formula  symmetry  system  functional  harmonic mean of the directional hole effective masses [m₀]  strain energy [meV per atom]  average in-plane stress (tensile positive) [GPa]  experiment
zinc-blende ZnSe  F-43m  (001) in-plane biaxial strain of +0.75%  PW91  0.212  0.543  0.546  unstrained ZnSe (zincblende, F-43m): hole mass = 0.6 m_e